DFT results

At the PBE, unrelaxed level, lithium iron fluoride (LiFeF$_4$) (No. 109) shows a mean altermagnetic splitting in PBE of 0.098 eV, a largest altermagnetic splitting in PBE of 0.54 eV and a largest site moment in PBE of 3.79 μB.
According to PBE, unrelaxed, LiMnO2 (I41/a) has a mean altermagnetic splitting in PBE of 0.115 eV, a largest altermagnetic splitting in PBE of 0.33 eV and a largest site moment in PBE of 3.04 μB.
According to PBE, unrelaxed, Fe2ReO6 (P42/mnm) has a mean altermagnetic splitting in PBE of 0.104 eV, a largest altermagnetic splitting in PBE of 0.57 eV, a spin polarisation of a current along its best direction in PBE of 19 % and a largest site moment in PBE of 3.30 μB.
At the PBE, unrelaxed level, Co2SnSe3S (Cm) shows a mean altermagnetic splitting in PBE of 0.037 eV, a largest altermagnetic splitting in PBE of 0.17 eV and a largest site moment in PBE of 1.88 μB.
According to PBE, unrelaxed, CrClF$_2$ (No. 141) has a mean altermagnetic splitting in PBE of 0.048 eV, a largest altermagnetic splitting in PBE of 0.22 eV and a largest site moment in PBE of 2.31 μB.
According to PBE, unrelaxed, Li$_2$CrCl$_2$F$_2$ (No. 43) has a mean altermagnetic splitting in PBE of 0.018 eV, a largest altermagnetic splitting in PBE of 0.14 eV and a largest site moment in PBE of 2.98 μB.
At the PBE, unrelaxed level, Mn$_2$SeS (No. 187) shows a mean altermagnetic splitting in PBE of 0.210 eV, a largest altermagnetic splitting in PBE of 0.91 eV and a largest site moment in PBE of 4.03 μB.